Q: What does HSE (33% exact exchange) defect energies in mass action give for SnS grown in a hydrogen ambient (10^−2.5 bar, 500 °C, anion share 1) with Na at a doping level of 10^18 cm⁻³ and given a post-growth anneal at 275 °C (remark: hydrogen from H2 or its compound with the anion, whichever gives it the lower chemical potential)?
A: The log10 of the holes per cm³ is 19.14, the log10 of the compensating charge per cm³ is 13.53 and the supersaturation is -0.384 eV.